DFT results

Compound, Functional, Remark, (+1/0) defect level above the top of the valence band [eV], (+1/0) defect level below the bottom of the conduction band [eV], Vacuum-aligned ε(+1/0) [eV], (0/−1) defect level above the top of the valence band [eV], (0/−1) defect level below the bottom of the conduction band [eV], Vacuum-aligned ε(0/-1) [eV]
Hf_Mo with an adjacent Te vacancy in freestanding single-layer 2H-MoTe2, r²SCAN+rVV10, such values missed their lab check, 0.11, 1.07, -4.97, 0.44, 0.73, -4.63